Computed values

1. amorphous InGaZnO4 (cooled at 3 K/ps), In atom (bonded to 5 O; to 4 O without the defect; 3.37 Å from the defect) at an O vacancy (charge +2; the missing O was bonded to 2 In and 1 Zn; nearest metals In at 2.2 Å, Zn at 2.5 Å, Ga at 2.9 Å, In at 3.4 Å and Zn at 3.5 Å): HSE06 on r2SCAN geometries (remark: such values missed their lab check, which had only other elements; a learned potential made the glass; the sign means little, as η is near 1) quadrupole coupling C_Q of ¹¹⁵In -321 MHz